Computed values

With r²SCAN, we obtain for cubic antiperovskite AlLa3N a highest zone-centre line's slope with pressure of 7.67 cm⁻¹ per GPa, a highest zone-centre line's Grüneisen parameter of 1.75, a least Grüneisen parameter of a zone-centre line above 50 cm⁻¹ of -0.62, a bulk modulus under hydrostatic pressure of 69 GPa and a highest vibration at Γ, without the longitudinal shift of 303 cm⁻¹.

With r²SCAN, we obtain for PdTlSe (C2/m, monoclinic) a formation energy of -0.40 eV per atom.

With r²SCAN, we obtain for Ni5P (C2/m, monoclinic) a largest atomic moment of 0.16 μB, a magnetisation of 0.08 T and a size of the spin polarisation at Fermi level of 23 %.

Calculations on the (103) tetragonal spinel V2MnO4 surface (I4_1/amd, tetragonal) with r²SCAN yield a surface energy of 1.48 J/m².

With r²SCAN, we obtain for LaNi3Ge2 (P63/mmc) a bulk modulus of 126 GPa.

With r²SCAN, we obtain for BiErSr2O6 (P2_1/c, monoclinic) (remark: 4f moments left out) a net magnetic moment of 0.00 μB per atom.

With r²SCAN, we obtain for the (110) surface of ThTaN3 (Pnma) a surface energy of 0.99 J/m².

Calculations on ordered Hf0.5Zr0.5Tc (Fm-3m, cubic) with r²SCAN yield a bulk modulus of 190 GPa.